{"formula": "Hf2NbIn", "sg": "Cmcm", "case": "spin-orbit: if heavy", "xc": "derived from Eliashberg theory (on r2SCAN's linear response, with PBEsol's spin-orbit correction)", "J_d (clean limit) [MA/cm²]": 9.92}
{"formula": "Sc3MgAu4", "sg": "R-3m", "xc": "derived from Eliashberg theory (on r2SCAN's linear response, with PBEsol's spin-orbit correction)", "J_d (clean limit) [MA/cm²]": 6.8}